Simulation summary

germanium-I, pair made of interstitial oxygen and a substitutional sulfur atom (Oᵢ–S_Ge), at the measured lattice, charge +1, spin 1/2, about C1 symmetry, nucleus: Ge with 4 Ge at 2.44 to 2.45 Å, 6.08 Å from the atom with the most spin by HSE (remark: the isotropic part lacks core polarization) -> isotropic ⁷³Ge hyperfine coupling a -17.7 MHz, axial ⁷³Ge hyperfine coupling b (A∥ = a + 2b) -1.06 MHz